| Formula | System | Method | Remark | Result |
|---|---|---|---|---|
| reaction Mo(N(CH3)2)4* → Mo(CH3NCH2)(N(CH3)2)3* + H* on Si-terminated tetragonal MoSi2(112) | - | rev-vdW-DF2 | this method puts whole depositions too far uphill | energy of reaction with all species adsorbed separately -1.74 eV |
| surface reaction CH4_ads → CH3_ads + H_ads on Ir(111) with 5.8 × 10¹⁴ cm⁻² of preadsorbed CH3C | simulation cell of 1.03 nm² in the surface plane | rev-vdW-DF2 | not checked against measurements | energy of reaction with all species adsorbed separately 0.16 eV |
| bare Co(0001) | reaction Ru(tmm)(CO)3 → Ru(tmm)(CO)2* + CO* (Ru(tmm)(CO)3 = tricarbonyl(trimethylenemethane)ruthenium) at a full inhibitor layer of aniline (bound by aniline → C6H6N* + ½ H2; 2.0 per nm²), less one molecule per cell,, 1.47 nm² cell | r²SCAN+rVV10 | not checked against measurements | reaction energy before product desorption, relative to the separated reactants -3.56 eV |
| decomposition of adsorbed Rh(CH3CH(CH2)CH3)F2 to adsorbed RhF2 and CH3CH(CH2)CH3 species on the Al/Rh-terminated (110) surface of RhAl | - | optB88-vdW//rev-vdW-DF2 | this method puts whole depositions too far uphill | energy of reaction with all species adsorbed separately 0.37 eV |
| the reaction CCHCHCHCCC* + O* → CCCHCHCCC* + OH* on Mo(110) | - | optB88-vdW//rev-vdW-DF2 | not checked against measurements | energy of reaction with all species adsorbed separately 0.63 eV |
| *SiF(CH3)3 → *Si(CH3)3 + *F over Ru(0001) | - | rev-vdW-DF2 | not checked against measurements | energy of reaction with all species adsorbed separately 0.26 eV |
| splitting of adsorbed Ta(NH)Br2 into adsorbed TaNBr2 and one hydrogen adatom on the nitrogen-terminated (10-11) plane of epsilon-phase TaN | - | optB88-vdW//rev-vdW-DF2 | this method puts whole depositions too far uphill | energy of reaction with all species adsorbed separately -0.72 eV |
| OH-terminated amorphous Ta2O5 (4.7 OH nm⁻²) | reaction [C4H9S]* + MoO2Cl2 → Cl* + [C4H9S]MoO2Cl at a full inhibitor layer of butanethiol (bound by BuSH + OH* → C4H9S* + H2O; 3.1 per nm²), lateral cell area: 1.27 nm² | rev-vdW-DF2//r²SCAN+rVV10 | not checked against measurements; one patch of a glass that a learned potential made; the slab has a lower form | reaction energy before product desorption, relative to the separated reactants -1.03 eV; energy of the separated products relative to the separated reactants 0.01 eV |
| CH2OH* dissociation into CH2* and OH* on Rh(211) | - | RPBE//rev-vdW-DF2 | not checked against measurements | energy of reaction with all species adsorbed separately -0.66 eV |
| a-LaAlO3 | reaction La-O + H2O → La-OH + H-O of one molecule with one La-O bond, search over bonds of this kind, lowest result | PBE0-D3(BJ) on r²SCAN+rVV10 geometries | the same calculation in r2SCAN+rVV10 missed its lab check on reaction energies; a learned potential made the glass; the search is unsure in glasses with a metal; the attacked bond doesn't fully break | ΔEr with respect to the isolated gas molecule and the empty glass host (exothermic if < 0) -1.89 eV |
| Si(100)-(2×1), with one H on each dimer atom | etch step (*Si)2(*SiH)SiH + F2(g) → (*Si)(*SiH)SiHF + *SiF (F2 breaking the Si-Si back bond), 1.18 nm² cell | HSE06-D3(BJ)//r²SCAN+rVV10 | not checked against measurements | reaction energy from the separated reactants to the product -6.69 eV; ΔE_rxn (separated reactants → product, most favourable site found) -6.75 eV |
| TiBr4* dissociation to TiBr3* + Br* on the (110) face of the γ phase of TiAl, Al-terminated | - | rev-vdW-DF2 | this method puts whole depositions too far uphill | energy of reaction with all species adsorbed separately 0.27 eV |
| the reaction N2H4* → NH2NH* + H* on Cu(111) | - | RPBE//rev-vdW-DF2 | not checked against measurements | energy of reaction with all species adsorbed separately 0.42 eV |
| TiN(100) (clean surface) | reaction Ru(PhEt)(Et-chd) → Ru(PhEt)* + Et-chd* (Ru(PhEt)(Et-chd) = (1-ethyl-1,4-cyclohexadiene)(ethylbenzene)ruthenium), lateral cell area: 1.16 nm² | r²SCAN+rVV10 | not checked against measurements; other bonds change too | reaction energy before product desorption, relative to the separated reactants -2.11 eV |
| the reaction CHCHCHCHCHO* + O* → CCHCHCHCHO* + OH* on Ni(111) | - | rev-vdW-DF2 | not checked against measurements | energy of reaction with all species adsorbed separately 0.19 eV |
| NH* dissociation to H* and N* on the Al-terminated Al3Ta(110) surface | - | r²SCAN+rVV10//rev-vdW-DF2 | not checked against measurements | energy of reaction with all species adsorbed separately 1.10 eV |